Simulation summary

RbMnPO4 [P21]; r²SCAN; net magnetization: 0.00 μB per atom
FeNi5Au2N2 [I4/mmm]; r²SCAN; net magnetization: 0.39 μB per atom
GdNiBi$_2$ [P4/nmm, No. 129]; r²SCAN; net magnetization: 1.77 μB per atom
RbCrVCl$_6$ [P$\bar{3}$1c, No. 163]; v2-sregTM; net magnetization: 0.67 μB per atom
MnPt$_4$CoNi$_3$ [Imm2, No. 44], biaxial ε$_∥$ = +1%, (001) plane; HSE06; net magnetization: 1.14 μB per atom
Y$_2$MnCu$_4$As$_3$ [P$\bar{4}$m2, No. 115]; r²SCAN; net magnetization: 0.42 μB per atom
Co$_3$Rh$_5$ [P4/mmm, No. 123], in the Co$_3$Pd$_5$ lattice; r²SCAN; net magnetization: 1.41 μB per atom
TiTa2Se4 [C2/m]; BEEF-vdW; net magnetization: 0.19 μB per atom